Simulation summary

An O atom (bonded to 2 In, 1 Ga and 1 Zn; to 1 In, 1 Ga and 2 Zn without the defect; 2.50 Å from the defect) at an O vacancy holding one H (charge +1; as H on metal; the missing O was bonded to 2 In and 1 Zn; nearest metals In at 2.0 Å, In at 2.1 Å, Zn at 2.2 Å, Zn at 3.1 Å and Ga at 3.2 Å) in amorphous InGaZnO4 of low density (5.24 g/cm³) was studied in HSE06 on r²SCAN geometries (remark: such values missed their lab check; a learned potential made the glass), where its C_Q (e²qQ/h) of ¹⁷O equals -3.65 MHz.